DFT results

[r²SCAN+SOC] In4N2PSb (space group Amm2), Sn substituting for Sb, 1 in 4 (remark: doubtful: it includes the strain energy of another functional's geometry): substitution energy = 0.03 eV
[PET-MAD-S 1.6 (machine-learned potential)] B2 RhIn, Pb_Rh center, 1 out of 16: substitution energy = 3.04 eV
[r²SCAN] ScRhPtSn (space group I-4m2), Co_Rh center, 1 out of 8: substitution energy = 1.09 eV
[r²SCAN] Ba2Pt8As (space group Cm), K_Ba center, 1 out of 6: substitution energy = 2.38 eV
[HSE06] Sr3Ag11 (space group C2/m), Y_Sr center (16-fold site), 1 out of 6: substitution energy = 0.07 eV
[HSE06] Nb6SnS8 (space group P-3), I_S center (6-fold site), 1 out of 16: substitution energy = 3.66 eV
[SevenNet-l3i5 (machine-learned potential)] MoNi5 (space group F-43m), W_Mo center, 1 out of 4: substitution energy = -0.17 eV
[r²SCAN+D3(BJ)] Hf2TiSSe5 (space group P3m1), Br substituting for S, 1 in 4: substitution energy = 0.49 eV
[r²SCAN+SOC] TaMoN (space group P4/nmm), Pt_Mo center, 1 out of 8: substitution energy = 0.96 eV
[HSE06] V4ZnGeC2 (space group P-6m2), S_C center, 1 out of 8: substitution energy = 1.16 eV
[MACE-MPA-0 (machine-learned potential)] TiAu2 (space group I4/mmm), Mn_Ti center, 1 out of 9: substitution energy = 0.89 eV
[PBEsol] BaAuCu (space group P-6m2), Ag_Au center, 1 out of 8: substitution energy = 0.87 eV
[HSE06] stibnite antimony trisulfide (space group Pnma), Re_Sb center (5-fold site), 1 out of 16 (remark: doubtful: it includes the strain energy of another functional's geometry): substitution energy = 1.36 eV
[r²SCAN] L12 MnNi3 (space group Pm-3m), Zn substituting for Mn, 1 in 8: substitution energy = 0.44 eV
[PET-OMat-S (machine-learned potential)] cesium tellurite (space group P3), Sb_Te center, 1 out of 6: substitution energy = 0.66 eV
[MACE-MPA-0 (machine-learned potential)] galena (lead sulfide), Ta_Pb center, 1 out of 16: substitution energy = 0.93 eV
[HSE06] Zr6FeAs2 (space group P31m), Ga_As center, 1 out of 6 (remark: doubtful: the cells may differ in a second way, such as a distortion that only some of them made, so their differences needn't come from the stated change): substitution energy = 1.68 eV
[r²SCAN+SOC] Ti3Ta4SiC4 (space group P3m1), Hf_Ta center (site 1 of 4), 1 out of 16 (remark: doubtful: it includes the strain energy of another functional's geometry): substitution energy = -0.39 eV
[HSE06] AgAl (space group R-3m), Sn_Al center (next to 3 Ag and 9 Al), 1 out of 16: substitution energy = 0.72 eV
[r²SCAN+D3(BJ)] In3GaAs4 (space group P-4m2), Sn_In center (site 3 of 3), 1 out of 12 (remark: doubtful: it includes the strain energy of another functional's geometry): substitution energy = 1.11 eV
[r²SCAN] Y8Sb3PTe4 (space group R-3m), Pb substituting for Sb, 1 in 6: substitution energy = 1.20 eV
[r²SCAN] ZrF4 (space group I41/amd), Hf substituting for Zr, 1 in 8: substitution energy = -0.14 eV
[r²SCAN] Ba2CoAgN (space group P4/mmm), Cl_N center, 1 out of 6: substitution energy = -0.63 eV
[r²SCAN+SOC] Y4SbBi3 (space group P2/c), Se substituting for Bi (site 3 of 3), 1 in 12 (remark: doubtful: it includes the strain energy of another functional's geometry): substitution energy = -1.74 eV